DFT results

Calculations on CH2CNHCH(ads) on Co(0001) with rev-vdW-DF2 yield a shortest bond from adsorbate C to surface Co of 1.90 Å, a shortest bond from adsorbate N to surface Co of 2.12 Å, a longest C-H bond length within the adsorbate of 1.11 Å, a C-N bond length within the adsorbate of 1.41 Å, a N-H bond length within the adsorbate of 1.03 Å and a C-C bond length within the adsorbate of 1.42 Å.